formula; space group; theory; avg. NN distance at the V site (6 neighbors) [Å]
VHf2S2Se4; C2; r2SCAN+rVV10; 2.515
HfNbV2C4; P2/m; r2SCAN; 2.129
Ta2VCN2; Cm; r2SCAN; 2.166
VZrS3Se; Cm; r2SCAN+D3(BJ); 2.452